{"formula": "TiTaCoSi₂", "sg": "I4̄m2", "xc": "PBEsol", "E_f [eV atom⁻¹]": -0.3}
{"formula": "C₇H₈P₂O₂", "sg": "P1̄", "xc": "LDA", "remark": "doubtful", "effective mass of electrons [m_e]": 1.04}
{"formula": "MgSiO₃ post-perovskite", "sg": "Cmcm", "case": "-2% biaxial strain in the (001) plane", "xc": "HSE06", "strong optical absorption onset E_onset at 10 μm⁻¹ [eV]": 9.003, "R(589 nm) [%]": 6.752, "index of refraction n for 589 nm light": 1.702, "589 nm extinction coefficient": 0.000, "index of refraction n for 193 nm light": 1.819, "193 nm extinction coefficient": 0.000, "measured": "unstrained MgSiO3 (enstatite (orthorhombic)): refractive index = 1.65 (at 589 nm, single value)"}
{"formula": "BaAg2GeSe3S", "sg": "Cm", "xc": "PBEsol", "density of states within about 0.2 eV of the Fermi energy [states/eV per atom]": 0.010}
{"formula": "MnRu₅Sn₆", "sg": "C2/m", "xc": "HSE06", "volume per atom [Å³/atom]": 20}
{"formula": "RuAg₂O₂F₄", "sg": "C2/m", "case": "-3% biaxial strain in the (010) plane", "xc": "HLE16", "computed minimum vertical band gap [eV]": 0.967}
{"formula": "ScTaS₄", "sg": "P2/m", "xc": "HSE06+D3(BJ)", "volume per atom [Å³/atom]": 20}
{"formula": "Mn₂IrCo₂CuAl₂", "sg": "P4̄m2", "case": "P-4m2 order with 67% unlike pairs", "xc": "SevenNet-0 (machine-learned potential)", "ΔE relative to the P4̄m2 ordered structure (100% unlike pairs) [meV atom⁻¹]": -22.30}
{"formula": "LaI₃", "case": "2D form", "xc": "HISS", "ionization potential (IP) [eV]": 6.8}
{"formula": "IrCo₃Ni₂", "sg": "Amm2", "xc": "LDA", "magnetic moment per atom [Bohr magnetons per atom]": 1.1}
{"formula": "tetragonal perovskite BaTiO₃", "xc": "RPA@r2SCAN", "relative energy E_rel (reference: Amm2 structure) [meV atom⁻¹]": 4.07}
{"formula": "Ba₂AlO₄", "sg": "I4/mmm", "xc": "PET-OMAD-S (machine-learned potential)", "volume per atom [Å³/atom]": 14}
{"formula": "BiSbO4", "sg": "Cmmm", "xc": "HSE06", "median energy of optical transitions [eV]": 7.505}
{"formula": "CdB₂O₃F₂", "sg": "P31m", "xc": "LDA", "effective mass of electrons [m_e]": 0.53}
{"formula": "TaRu", "sg": "Cmcm", "case": "on the lattice of TaCu", "xc": "r²SCAN", "⟨d_NN⟩ [angstrom]": 2.629, "average Ru-site bond length (11 nearest neighbors) [angstrom]": 2.712}
{"formula": "InGa₃PNSb₂", "sg": "Pmm2", "case": "on the lattice of InGa3PNAs2", "xc": "r²SCAN", "density of states within about 0.2 eV of the Fermi energy [states/eV per atom]": 0.177}